Simulation summary

Crystal, Symmetry, System, Functional, Remark, Result
GaAlS₃, "Cc, #9", -, HSE06 hybrid DFT, -, volume 22 Å³ per atom
Hf₂Zr₈ZnSb₅, "I422, #97", -, DFT (PBEsol), -, shear modulus 59 GPa; Young's modulus 154 GPa
Na₂Cu₅Si₄O₁₄, "P-1, #2", -, r2SCAN meta-GGA, -, bulk modulus 62 GPa
AcPdSi, P63/mmc, (20-23) surface, r2SCAN meta-GGA, -, surface energy 1.1 J/m²
Bi₆O₅F₈, "P2₁/c, #14", -, r2SCAN meta-GGA, -, shear modulus 31 GPa; Young's modulus 81 GPa
Ca₃NiTi₈F₄₀, "P1, #1", (011) surface, DFT (PBEsol), -, surface energy 0.1 J/m²
Rb2CuF5, Pnma, (001) surface, r2SCAN meta-GGA, -, adsorption energy of H2O by r2SCAN -0.52 eV
HfNb3Al2C2, P63/mmc, -, r2SCAN meta-GGA, -, formation energy -0.6 eV per atom
Na₂TeO₄, "Pbcn, #60", -, HSE06 hybrid DFT, -, calculated least direct gap 4.00 eV; calculated band gap with spin-orbit coupling 4.01 eV
LaAgO₂, "R-3m, #166", -, HISS, -, calculated band gap by HISS 4.63 eV; calculated excess of the least direct gap over the band gap by HISS 0.04 eV
YHf₃N, "Pmn2₁, #31", -, r2SCAN meta-GGA, -, volume 20 Å³ per atom
Sc3MoN4, I-43m, -, "the study of doping limits (r2SCAN, against HSE06's band edges)", -, p-type doping limit above the valence-band top -0.02 eV; n-type doping limit below the conduction-band bottom 0.40 eV; lower doping limit -0.02 eV
SnV2O7, Pa-3, -, r2SCAN+rVV10, -, net magnetic moment 0.0 μB per atom
ScPdSn, P-62c, -, r2SCAN+rVV10, -, surface energy of the lowest termination of the easiest face 1.27 J/m²
Ca₂Pd₃Sb₄, "I4/mmm, #139", -, r2SCAN meta-GGA, -, shear modulus 20 GPa; Young's modulus 53 GPa
Zr₁₂Sn₃MoO₃₂, "I-43m, #217", -, r2SCAN meta-GGA, the magnetic order is undecided, largest atomic moment 1.04 μB; magnetisation 0.04 T; lead of parallel spins over the best other order -1 meV per magnetic atom